Computed values

DFT-r2SCAN gives Mg4IrCu in I422 (at 7.5 GPa) a computed E<sub>gap</sub> of 0.00 eV.
DFT (LDA) predicts that orthorhombic Hf<sub>3</sub>Se in Cmcm (in the Ti<sub>3</sub>Se lattice) has a mean density of states in a window of roughly ±0.2 eV centred on E<sub>F</sub> of 0.424 states/eV per atom.
DFT-PBEsol predicts that Na2SrPbBr6 in R3 has a computed E<sub>gap</sub> of 3.83 eV.
DFT-HSE06 gives orthorhombic W<sub>4</sub>Mo in Fmmm (ε_[010] = +2.4%, uniaxial) an average volume per atom of 15.9 A^3/atom.